First-principles data

When hydrogen interstitial defect in amorphous In-Sn-Zn oxide of metal composition In:Sn:Zn = 1:1:1 (150-atom sample no. 6, Fermi level at the conduction band minimum, against ½H2) is calculated with hybrid DFT (HSE06) (remark: a learned potential made the glass; the activation energy is too high, to judge by measurements on In-Ga-Zn oxides), the ΔEf(min) + ΔEm(long-range) for charge state +1 is 0.05 eV.

When H_i in amorphous SnO2 (156-atom sample no. 2, Fermi level at the conduction band minimum, against ½H2) is calculated with HISS (remark: a learned potential made the glass; the activation energy is too high, to judge by measurements on In-Ga-Zn oxides), the ΔEf(min) + ΔEm(long-range) for charge state +1 is 0.02 eV.